Crystal; Symmetry; Functional; Remark; ΔH_mix relative to AlIn3N3As (Pm) and GaIn3N3As (Pm) [meV/atom]
AlGaIn6N6As2; Cm, no. 8; LDA; doubtful: it includes the strain energy of another functional's geometry; -0.305